single gas-phase pair of neutral Cl and Bi atoms, lowest electronic state found, relative to the separated-atom limit by scalar-relativistic Hartree-Fock (remark: not checked against measurements; lacks spin-orbit coupling, which matters here) → potential energy of interaction with the atoms 1 Å apart 181.2 eV, potential energy of interaction with the atoms 1.1 Å apart 122.6 eV, potential energy of interaction with the atoms 1.2 Å apart 83.75 eV, potential energy of interaction with the atoms 1.3 Å apart 57.05 eV, potential energy of interaction with the atoms 1.4 Å apart 38.38 eV, potential energy of interaction with the atoms 1.5 Å apart 25.29 eV
oxygen vacancy (V_O) in amorphous InGaZnO₄ quenched at 3 K/ps, 168-atom cell, configuration 1 by r²SCAN (remark: a learned potential made the glass; not checked against measurements) → E_mean over all locally relaxed O sites − E_min (lowest found), charge state +2 1.61 eV, σ_E over all O sites (q = +2, each only locally relaxed) 0.61 eV